Task: estimate the r2SCAN meta-GGA result for orthorhombic Hg(OH)F (P212121, #19).
Answer: bulk modulus 45 GPa

Task: estimate the r2SCAN meta-GGA result for tetragonal Zr2MoNi (P4/mmm, #123).
Answer: bulk modulus 146 GPa

Q: What does r2SCAN meta-GGA give for monoclinic LiInMo2O8 (C2/c, #15)?
A: The bulk modulus is 122 GPa.

Q: What does r2SCAN meta-GGA give for orthorhombic Ti2TaMo (Immm, #71)?
A: The bulk modulus is 166 GPa.

Task: estimate the r2SCAN+rVV10 result for monoclinic Y4AuTe2Se (P2/m, #10).
Answer: bulk modulus 68 GPa

Q: What does r2SCAN+rVV10 give for tetragonal Ba2Sr5Sb3O2 (I4/mmm, #139)?
A: The bulk modulus is 44 GPa.

Q: What does r2SCAN+rVV10 give for rhombohedral SrSnTe2 (R-3m, #166)?
A: The bulk modulus is 40 GPa.

Task: estimate the r2SCAN meta-GGA result for Ag5F7 (P-1).
Answer: bulk modulus 65 GPa

Q: What does r2SCAN+rVV10 give for ZrSbS4 (C2/m)?
A: The bulk modulus is 35 GPa.

Q: What does r2SCAN meta-GGA give for hexagonal HfNb2AlC2 (P63/mmc, #194)?
A: The bulk modulus is 200 GPa.

Q: What does r2SCAN meta-GGA give for monoclinic La3Pd2Au4 (C2/m, #12)?
A: The bulk modulus is 76 GPa.

Task: estimate the r2SCAN meta-GGA result for Sr2ScGaS5 (Cmc21).
Answer: bulk modulus 52 GPa

Q: What does r2SCAN meta-GGA give for tetragonal Pt5GeSb (P4/mmm, #123)?
A: The bulk modulus is 203 GPa.

Q: What does r2SCAN meta-GGA give for monoclinic Na3Al(PO4)2 (C2/m, #12)?
A: The bulk modulus is 95 GPa.

Task: estimate the r2SCAN meta-GGA result for tetragonal CaFeCoGe2 (I-4m2, #119).
Answer: bulk modulus 84 GPa

Q: What does r2SCAN meta-GGA give for hexagonal YRu6P4 (P-6m2, #187)?
A: The bulk modulus is 248 GPa.

Task: estimate the r2SCAN meta-GGA result for B2 WMo.
Answer: bulk modulus 298 GPa

Task: estimate the r2SCAN meta-GGA result for hexagonal MgTiB4 (P6/mmm, #191).
Answer: bulk modulus 193 GPa

Q: What does r2SCAN meta-GGA give for Pd2Pt3Zn3 (Immm)?
A: The bulk modulus is 190 GPa.

Q: What does r2SCAN meta-GGA give for monoclinic Ag2Sc2GeO6 (C2/m, #12)?
A: The bulk modulus is 102 GPa.

Task: estimate the r2SCAN+rVV10 result for tetragonal Ag2AuSiSe4 (I-42m, #121).
Answer: bulk modulus 62 GPa

Task: estimate the r2SCAN meta-GGA result for ScCoAl5 (P4/mmm).
Answer: bulk modulus 109 GPa

Q: What does r2SCAN meta-GGA give for tetragonal Sc2RhPd (P4/mmm, #123)?
A: The bulk modulus is 134 GPa.

Q: What does r2SCAN meta-GGA give for tetragonal La2RuPt3Ga4 (P-4m2, #115)?
A: The bulk modulus is 131 GPa.